First-principles data

Within r2SCAN meta-GGA, orthorhombic VFeO4 (No. 63) is found to have an elastic shear modulus of 56 GPa and an elastic modulus of 141 GPa. Within r2SCAN+rVV10, tetragonal InHg2CuSe4 (No. 121) is found to have an elastic shear modulus of 17 GPa and an elastic modulus of 46 GPa. tetragonal In2AsSe (No. 123) was studied in r2SCAN meta-GGA, where its elastic shear modulus equals 38 GPa and its elastic modulus equals 97 GPa. orthorhombic V2SrO5 (No. 59) was studied in r2SCAN meta-GGA, where its elastic shear modulus equals 46 GPa and its elastic modulus equals 113 GPa. monoclinic VOF2 (No. 9) was studied in r2SCAN+U, where its elastic shear modulus equals 49 GPa and its elastic modulus equals 99 GPa. triclinic Ga4Ba3O9 (No. 2) was studied in r2SCAN meta-GGA, where its elastic shear modulus equals 27 GPa and its elastic modulus equals 72 GPa. Within r2SCAN+rVV10, NaGe2N3 (Cmc21) is found to have an elastic shear modulus of 85 GPa and an elastic modulus of 215 GPa. trigonal Al2GaNi2 (No. 164) was studied in DFT (PBEsol), where its elastic shear modulus equals 88 GPa and its elastic modulus equals 220 GPa. orthorhombic AgPt3La4 (No. 25) was studied in r2SCAN meta-GGA, where its elastic shear modulus equals 18 GPa and its elastic modulus equals 51 GPa. tetragonal Co2KAs2 (No. 139) was studied in r2SCAN+rVV10, where its elastic shear modulus equals 38 GPa and its elastic modulus equals 94 GPa. tetragonal Ni3Sc2 (No. 139) was studied in r2SCAN meta-GGA, where its elastic shear modulus equals 42 GPa and its elastic modulus equals 112 GPa. Within r2SCAN meta-GGA, orthorhombic GaBaK (No. 63) is found to have an elastic shear modulus of 5 GPa and an elastic modulus of 13 GPa.